First-principles data

2H-WSe2 [P63/mmc], vacancy of W, 2H polytype, at the measured lattice, charge 0, atom: Se with 2 W at 2.45 to 2.55 Å, 2.5 Å from the defect by PBEsol ΔSCF on r²SCAN geometries (remark: such values missed their lab check, which had only other elements; the ground state's spin is unsure) → core-level Se 3d binding-energy shift (relative to the perfect crystal) -0.91 eV
diamond cubic Si [Fd-3m], As on Si's site next to Se on Si's site, charge +1, atom: Se with 3 Si at 2.39 Å, part of the defect by r²SCAN ΔSCF (remark: such values missed their lab check, which had only other elements; one k-point can split like atoms by about 0.3 eV; less sure, as charge may have moved towards the hole) → core-level Se 3d binding-energy shift (relative to Se on Si's site at charge 0) 0.04 eV, final-state (screening) part of the Se 3d shift (relative to Se on Si's site at charge 0) 0.23 eV